Simulation summary

PET-MAD-S 1.6 (machine-learned potential) predicts that W2HfTaN4 (space group Pmm2) (Pmm2 ordering, 22% unlike pairs) has a ΔE relative to the Pmm2 ordered structure (44% unlike pairs) of 50.59 meV/atom.